Within GGA-PBEsol, a neutral C vacancy (next to 6 Nb) in Nb3CrAl2C2 (P3m1) (32-atom cell) is found to have a DOS within ~0.4 eV of EF of 0.514 states/eV per atom.